First-principles data

| formula | space group | theory | inverse screening length [Å⁻¹] |
|---|---|---|---|
| Y2Ca2Te5 | P-3m1 | a fit to the RPA's screening (on r2SCAN's bands) | 1.18 |
| Cd2CaSr2As2Se2 | R-3m | a fit to the RPA's screening (on r2SCAN's bands) | 1.21 |
| AlBiO3 | R-3 | a fit to the RPA's screening (on r2SCAN's bands) | 1.28 |
| W3V2O14 | Cm | a fit to the RPA's screening (on r2SCAN's bands) | 1.27 |